Calculated properties

According to PBE0-D3(BJ)/SMD//B3LYP-D4, the cleavage of the Sn–O bond by H3PO4 in water for the Sn(OH)2F-OSn(OH)3 cluster model of SnO2 (explicit solvation by 3 further H2O, 1 mol dm⁻³ etchant, mechanism in which the metal first coordinates the new ligand) (remark: this method missed its lab check; the change with temperature is unreliable; rough, as its top isn't a saddle; the metal has fewer neighbors than in many solids, so may react far more easily than its film; the metal may hold too few waters; ωB97M-V's barriers on metals are below measured ones; forms with a further bridge, which can be much lower, were left out) has a per-bond log10 TST rate (rate in s⁻¹) for 1 M etchant at T = 80 °C of 4.9 and a per-bond log10 TST rate (rate in s⁻¹) for 1 M etchant at T = 160 °C of 6.4. According to PBE0-D3(BJ)//ωB97X-D3(BJ), the reaction Sb(N(CH3)2)3(g) + Si2H6(g) → Sb(N(CH3)2)2(SiH3)(g) + SiH3N(CH3)2(g) (remark: not checked against measurements) has an enthalpy of reaction at 298 K of -43.5 kJ mol⁻¹. At the r²SCAN with semicore states level, an O atom (bonded to 3 Ga at 1.87 to 1.92 Å) (the lower in coupling of 2 such) in amorphous gallium-zinc oxide (2:1 Ga:Zn) (quenched structure 7, no defects) (remark: such values missed their lab check; a learned potential made the glass) shows a ¹⁷O quadrupole coupling C_Q (eQV_zz/h) of 5.51 MHz. At the level of a mean-field microkinetic model on optB88-vdW//rev-vdW-DF2 (worse than guessing on published processes), Ru grown by thermal ALD on Ru(10-15) with the Ru(DMPD)2/O2/H2 sequence (doses: 10 Pa for 2 s then 100 Pa for 10 s then 100 Pa for 10 s, with 5 s purges, dmpd: 2,4-dimethylpentadienyl) (remark: this model missed its lab check; every site acts as a step edge in the model; the precursor already loosens a ligand as it lands; the model has no sink for the precursor's carbon, so any that stays limits growth; no sign that the precursor is stable; the window has gaps) shows an upper edge of the ALD window within the scanned range of 50 to 400 °C of 400 °C. At the HISS level, a regular Ge-Ge bond with 2 added H in the interfacial region of GeO2 on Ge(001) (located in Ge, interface 1 at a distance of 1.1 Å) (remark: one site in one model; one charge is only metastable; the passivant doesn't stay bonded at the defect; its depth differs with its charge; the same calculation in HSE06 missed its lab check) shows an E(+1/0) − EV, with EV of Ge of -0.22 eV. At the r²SCAN ΔSCF on r²SCAN+rVV10 geometries level, a surface Hf atom (bonded to 2 F and 3 O, and to 2 F of the adsorbate; 0.8 Å below the adsorbate-free surface's top heavy atom) beside reacted F2 (split into 2 × F (on Hf)) on fluorinated monoclinic HfO2(001), with 7.6 bridging F per nm² (coverage 0.95 per nm²) (remark: its lab check passed, but had no case like this; one of several forms of this termination; the surface is metastable, as it has a lower form; other products may be lower; less sure for a transition metal in a compound) shows a Hf 4f7/2 chemical shift referenced to the substrate's own Hf 4f7/2 line of 0.78 eV, an initial-state contribution to the substrate-referenced hafnium 4f7/2 binding-energy shift of 0.23 eV and a final-state term of ΔEB(Hf 4f7/2) relative to the substrate peak of 0.55 eV. According to HSE06 hybrid DFT, the point defect Re(Cd) in zinc blende cadmium telluride [F-43m] (μ_tot(q = +1) = 0 μB, μ_tot(q = 0) = 1 μB, q = 0 in a metastable atomic configuration) (remark: a lower electronic state was found) has a ΔQ (+1/0) of 4.62 amu^½ Å and a largest atomic displacement between the +1 and 0 charge states of 0.19 angstrom. According to HSE06 + one-dimensional multiphonon theory, the point defect Cu(Ti) in anatase titanium dioxide [I41/amd] (total magnetic moment 4 μB for q = +1 and 3 μB for q = 0) (remark: the same atoms are lower as another defect; the host also self-traps holes; from an extrapolated curve; such values missed their lab check badly, and real capture can be far faster) has a direct multiphonon hole capture cross-section at room temperature, charge state 0 of 4.4e-15 cm², a direct multiphonon hole capture cross-section at 150 K, charge state 0 of 6.2e-15 cm², a direct multiphonon hole capture cross-section at 450 K, charge state 0 of 3.5e-15 cm², a Cp (300 K, direct multiphonon capture, defect charge q = 0 before capture) of 4.2e-08 cm³/s and a local Arrhenius activation energy of the cross-section for capturing a hole at charge 0, near 300 K of -0.01 eV.